{"formula": "low-density amorphous InGaZnO4 (5.53 g/cm³)", "case": "O atom (bonded to 1 In and 3 Ga at 1.87 to 2.31 Å), pristine, quenched model 7", "xc": "r2SCAN with semicore states", "remark": "such values missed their lab check; a learned potential made the glass", "¹⁷O NMR quadrupolar coupling parameter C_Q [MHz]": 3.86}